Simulation summary

formula, case, functional, remark, d_O-Ga [Å], surface–adsorbate O–Ta bond length [Å], H···A hydrogen-bond length (accepted from O) [Å]
hydroxylated β-Ga₂O₃(010) surface with 5.8 terminal and 5.8 bridging OH groups per nm², "surface O atom (bonded to Ga, and to Ta of the adsorbate; accepting an H bond from O; 0.4 Å below the adsorbate-free surface's top heavy atom) beside the adsorbed product of the step O-H* + Ta(NMe2)5 → O-Ta(NMe2)4* + HNMe2, coverage 0.73 per nm²", r2SCAN+rVV10, the product may have lower forms, 1.86, 1.94, 1.78